Simulation summary

YPdAu2 [P4/mmm] by r²SCAN -> volume 19.0 A^3/atom
Cu2ZnSiTeS3 [Cm, monoclinic] by perturbation theory (r²SCAN) -> ε_inf specified in the AMSET settings 7.7
barium yttrium iron oxide (Ba4Y2Fe2O11) [Pmc21, orthorhombic] by r²SCAN+U -> total magnetic moment per atom 0.00 μB per atom
calcium zinc phosphide (Ca2ZnP2) [Cmc21, orthorhombic] by TASK -> TASK-calculated energy separation between the lowest direct gap and the fundamental gap 0.29 eV
calcium copper oxide (Ca4Cu2O7) [P21/c, monoclinic] by AMSET without the carriers' screening of phonons (r²SCAN's bands fitted to HSE06's, with spin-orbit coupling) -> AMSET-calculated hole mobility μh at 600 K 2 cm²/(V s), AMSET power factor S²σ at optimal hole doping at 600 K 1.6 μW/(cm K²), AMSET thermopower at 600 K for 10¹⁹ cm⁻³ hole doping 436 μV K⁻¹, ZT_max (p-type, T = 600 K, κph assumed) 0.09, AMSET-calculated p-type mobility at 600 K along the axis with the second-highest mobility 2 cm²/(V s), hole POP scattering rate at 600 K (undoped crystal) 383.2 per ps
intermetallic SrMg4Ni [Pmma, orthorhombic], (1 0 0) slab, treated as non-magnetic by r²SCAN -> surface formation energy 0.82 J m-2
magnesium beryllium tin phosphide (MgBeSn2P4) [I-4, tetragonal] by r²SCANh -> volume 22.2 A^3/atom
magnesium beryllium telluride (MgBeTe2) [I-42d, tetragonal], (1 0 2) slab by r²SCAN -> surface formation energy 0.37 J m-2
yttrium copper chromium oxide (YCu3Cr4O12) [Im-3, cubic] by Boltzmann equation in r²SCAN+U -> mean fractional linewidth ⟨Γ/ω⟩ at T = 300 K from the r2SCAN+U phonon Boltzmann equation 0.91 %
intermetallic Co3Al [Fm-3m, cubic] by G0W0@PBEsol -> PBEsol+G0W0 quasiparticle lifetime of electrons 2 eV above the Fermi level 2.7 fs, electron inelastic mean free path at 2 eV (G0W0 on top of PBEsol) 2.7 nm, electron inelastic mean free path at 5 eV (G0W0 on top of PBEsol) 1.0 nm, PBEsol+G0W0 quasiparticle lifetime of holes 2 eV below the Fermi level 2.4 fs, PBEsol+G₀W₀ inelastic mean free path (IMFP) of 2 eV holes 0.3 nm, PBEsol-based G₀W₀ electron inelastic mean free path ratio (majority over minority spin) at 2 eV 4.3
defect chalcopyrite HgGa2Se4 [I-4] by Boltzmann equation in r²SCAN -> fractional contribution of intermode tunnelling to κph at T = 300 K from the phonon Boltzmann equation in r2SCAN 2.95 %, max/min LTC anisotropy at 300 K (DFT-r2SCAN + BTE) 1.01, 300 K lattice thermal conductivity (LTC) in the lowest-κ direction from r2SCAN Boltzmann transport calculations 2.06 W m-1 K-1, average frequency-normalised phonon linewidth at 300 K (Boltzmann transport, r2SCAN) 1.85 %, isotropic average of the lattice thermal conductivity at 300 K at the r2SCAN level 2.07 W m-1 K-1
laitakarite (Bi4Se3) by r²SCAN+rVV10 -> total magnetic moment per atom 0.00 μB per atom
MgHfN2 [I41/amd] by Boltzmann equation in r²SCAN -> average frequency-normalised phonon linewidth at 300 K (Boltzmann transport, r2SCAN) 1.63 %
TaSiAs [P4/nmm] by the Boltzmann equation for a metal (r²SCAN, scaled by Ziman's formula, with PBEsol's spin-orbit correction) -> phonon-limited resistivity at 77 K from the Ziman formula (r2SCAN, including any spin-orbit correction) 8.28 μΩ-cm
Cu3TaTe2S2 [Cmm2, orthorhombic] by HSE -> total magnetic moment per atom 0.00 μB per atom
Zr2GeTe [R3m, rhombohedral] by r²SCAN -> ΔEf -0.97 eV/atom
gallium phosphide (GaP) by DD-r²SCANH with spin-orbit coupling -> calculated band-gap energy 2.32 eV; vs lab value: band gap 2.26 eV (cubic, 300 K)
2H-tin disulfide [P-3m1, trigonal] by r²SCAN+rVV10 -> CB to CB+1 separation ΔE at the CBM k-point 3.42 eV, closest approach in energy of the top valence band to the next lower band around the VBM 0.02 eV, hole effective mass in the lightest direction 0.49 m0, highest hole effective mass in any crystal direction 3.63 m0, absolute VBM offset between spin channels 0.00 eV, VB1–VB2 splitting at the VBM 0.41 eV
copper gallium sulfide (Cu3GaS4) [I-42m, tetragonal] by HSE -> calculated band-gap energy 0.00 eV
intermetallic Tm2Au2Sn [P42/mnm, tetragonal] by r²SCAN -> ΔEf -0.94 eV/atom
indium(I) selenide (In2Se) [P-3m1, trigonal], (02-21) slab by r²SCAN+rVV10 -> surface formation energy 0.39 J m-2
intermetallic Nb3AuZn [P213, cubic] by r²SCAN -> ΔEf -0.13 eV/atom
lanthanum nickel aluminum silicide (La2Ni4AlSi3) [P-4m2, tetragonal] by r²SCAN -> calculated band-gap energy 0.00 eV
silver indium sulfide (AgInS2) [Pna21, orthorhombic] by Boltzmann equation in r²SCAN -> fractional contribution of intermode tunnelling to κph at T = 300 K from the phonon Boltzmann equation in r2SCAN 11.51 %, max/min LTC anisotropy at 300 K (DFT-r2SCAN + BTE) 1.17, 300 K lattice thermal conductivity (LTC) in the lowest-κ direction from r2SCAN Boltzmann transport calculations 0.82 W m-1 K-1, average frequency-normalised phonon linewidth at 300 K (Boltzmann transport, r2SCAN) 2.92 %, directionally averaged lattice thermal conductivity κL at 300 K from the r2SCAN phonon BTE 0.88 W m-1 K-1